First-principles data

Compound, Case, Theory, Remark, Fermi energy measured from the bottom of the conduction band for rigid filling of the undoped host bands with as many electrons [eV], Fermi-level DOS of the undoped crystal in the rigid-band approximation (RBA) at the same electron density n [per eV per cm³]
hexagonal ZnO (P63mc) in which H substitutes for 2.08% of the O (dopant concentration 8.8×10²⁰ cm⁻³), "periodic array of neutral dopants, at the undoped r2SCAN lattice, site symmetry 3m, no spin-orbit coupling", LAK on r²SCAN geometries, "not checked against measurements; another form is close in energy, and other methods may prefer it", 1.024, 1.7e+21